PBEsol+DMFT run on tetragonal MnNi₂Ga₃ (space group P4/mmm) finished: highest long-lived on-site d-electron moment in the paramagnetic (PM) phase = 2.874 μ_B, largest instantaneous d-electron local moment = 3.202 μ_B
PBEsol+DMFT run on cubic Mn₂CoAl (space group F4̄3m), magnesium on the manganese site (Mg_{Mn}) (next to 4 Co and 4 Mn), 1 in every 16 substituted finished: highest long-lived on-site d-electron moment in the paramagnetic (PM) phase = 3.243 μ_B, largest instantaneous d-electron local moment = 3.473 μ_B